Computed values

Calculations on SnPtS₂Se₂ (C2) with r²SCAN yield a ΔEf of -0.2 eV atom⁻¹. Calculations on Si substituting for Ga in GaAl2B2N5 (Imm2) (1 in 5) with r²SCAN (remark: doubtful: the cells may differ in a second way, such as a distortion that only some of them made, so their differences needn't come from the stated change) yield a cell parameter a of 2.935 Å, a c-axis lattice parameter of 4.169 Å, an average distance from the dopant site to its 4 nearest neighbors of 1.753 Å and a ΔV_atom/V_atom of 1.062 %. With MACE-MPA-0 (machine-learned potential), we obtain for IrAl₂ (Cmcm) (remark: without LO-TO splitting) an ω_max(Γ) of 429 cm^-1. Calculations on the (010) surface plane of MoIr₅ (C2/m) (film thickness 7.7 Å) with HSE12+SOC yield a WF of 5.3 eV. With SevenNet-l3i5 (machine-learned potential), we obtain for Mg₂Zn₄SSe₅ (P3m1) a ΔEf of -0.9 eV atom⁻¹. Calculations on a neutral Pt-on-Ir antisite defect (Pt_Ir) in IrPt₇ (Fm3̄m) (32 atoms per supercell) with rMS-RPBEl yield an average DOS within approximately ±0.4 eV of the Fermi level of 1.463 states/eV per atom. Calculations on Ru on the Fe site (Ru_Fe) (next to 8 Fe and 4 Ge) in Fe₆GeSi (P4/mmm) (substituted fraction x = 1/24) with optB88-vdW yield an average DOS within approximately ±0.4 eV of the Fermi level of 0.952 states/eV per atom, a spin polarization near the Fermi level of -46.97 %, a total magnetization of the cell of 48.35 μB and a highest spin moment of any atom of 2.133 μB. Calculations on the (110) surface of Sc5ZrRh4 (P4/mmm) (6.8 Å film) with HSE (remark: doubtful: it includes the strain energy of another functional's geometry) yield a surface energy of 1.7 J/m2. Calculations on WIr2In (P4/mmm) with DFT-LDA yield an average DOS within approximately ±0.2 eV of the Fermi level of 0.444 states/eV per atom and an average Fermi velocity of 6.894 10⁵ m/s. With GGA-PBEsol, we obtain for the (112̄0) surface plane of NaAgCdSe₂ (P3m1) (film thickness 6.5 Å) a nearest-neighbor distance averaged over all atoms of 2.632 Å, a slab thickness between the outermost nuclei of 5.053 Å and a minimum interatomic distance of 2.522 Å. Calculations on the (001) surface of GaAlCl4 (P21/c) (4.7 Å film) with GGA-PBEsol yield an electron affinity (EA) of 2.5 eV. With HSE06+D3(BJ), we obtain for Br on the S site (Br_S) (site 1 of 2) in SnPtS₂Te₂ (P3m1) (substituted fraction x = 1/8) a substitutional energy of 0.2 eV. With GGA-PBEsol, we obtain for TaW₂Mo (Immm) a lowest q = 0 optical phonon frequency ν_opt (minus sign if imaginary) of 153.2 cm^-1. Calculations on Ba₄InGa₃Bi₄ (P3m1) with r²SCAN yield a volume per atom of 35 Å^3/atom. With r²SCAN, we obtain for Sr substituting for Ba in Ba2AuGa3Al4 (P-4m2) (1 in 8) an average DOS within approximately ±0.4 eV of the Fermi level of 0.317 states/eV per atom. With HSE, we obtain for Ni₆CoPt (P6̄m2) (remark: doubtful: the cell isn't fully relaxed) a computed band-gap energy of 0.0 eV. Calculations on the (001) surface of Ti5NbAl6 (Immm) (17.8 Å film) with HSEsol yield a WF of 4.1 eV. With r2SCAN+rVV10, we obtain for BaMnP2S8 (P-3) a hole effective mass mh* harmonically averaged over directions of 1.170 mₑ and a highest spin moment of any atom of 3.120 μB. Calculations on the (11-20) surface of IrRh2CoAl4 (R-3m) (8.3 Å film) with HSE yield an average DOS within approximately ±0.2 eV of the Fermi level of 0.260 states/eV per atom. With DFT-LDA, we obtain for the (010) surface plane of FePt₃Ni₄ (Immm) (film thickness 5.6 Å) a WF of 5.2 eV. Calculations on Ta2Pt4Ni3 (C2/m) with r²SCAN yield an average DOS within approximately ±0.2 eV of the Fermi level of 0.714 states/eV per atom. Calculations on the (010) surface plane of RhCu₅Al₆ (Cmmm) (film thickness 18.9 Å) with HSE yield an average DOS within approximately ±0.2 eV of the Fermi level of 0.185 states/eV per atom. With HSE, we obtain for the (110) surface plane of Ba₂SeTe (P4/mmm) (film thickness 13.5 Å) a computed band-gap energy of 2.6 eV. Calculations on Si on the P site (Si_P) (site 3 of 3) in Al₃NP₂ (P4̄m2) (substituted fraction x = 1/16) with r²SCAN yield a cell parameter a of 3.615 Å, a c-axis lattice parameter of 15.23 Å, an average distance from the dopant site to its 4 nearest neighbors of 2.397 Å and a ΔV_atom/V_atom of 0.430 %. With HSE, we obtain for the (001) surface plane of KAs (P2₁2₁2₁) (film thickness 17.3 Å) an electron affinity (EA) of 0.9 eV. With GGA-PBEsol, we obtain for the (100) surface plane of BaPtNiAl₅ (Imm2) (film thickness 8.2 Å) a computed band-gap energy of 0.0 eV. Calculations on Ag on the Pt site (Ag_Pt) (next to 5 Al and 7 Pt) in Pt₅Al₃ (Pbam) (substituted fraction x = 1/20) with r²SCAN yield a substitutional energy of 1.3 eV. Calculations on the (100) surface plane of Ag₂B₂SSe₃ (C2) (film thickness 9.0 Å) with HSE yield a nearest-neighbor distance averaged over all atoms of 2.089 Å, a slab thickness between the outermost nuclei of 9.182 Å and a minimum interatomic distance of 1.881 Å. With GGA-PBEsol, we obtain for Ge on the Sb site (Ge_Sb) (site 3 of 4) in Na₃InSb₂ (P2₁/c) (substituted fraction x = 1/16) (remark: doubtful) a total magnetization of the cell of 0.325 μB and a highest spin moment of any atom of 0.061 μB. Calculations on Sb on the Te site (Sb_Te) (site 1 of 3) in NbW₃S₅Te₃ (P3m1) (substituted fraction x = 1/12) with r2SCAN+rVV10 (remark: doubtful: the cells may differ in a second way, such as a distortion that only some of them made, so their differences needn't come from the stated change) yield a substitutional energy of 1.1 eV. With CAM-B3LYP, we obtain for a neutral Fr-on-Rb antisite in FrRb2Ag3Sb2 (R-3m) (32-atom cell) a computed width of the largest electronic gap close to EF of 4.239 eV and a computed HOMO-LUMO energy gap ΔEHL of 4.239 eV. With HSE, we obtain for a neutral Te vacancy defect (Vac_Te) (site 1 of 5) in Mg₄CdTe₅ (R3m) (30 atoms per supercell) a mean radial displacement of the defect's first coordination shell (positive outward) of -0.296 Å and a largest displacement of a host atom of 1.052 Å.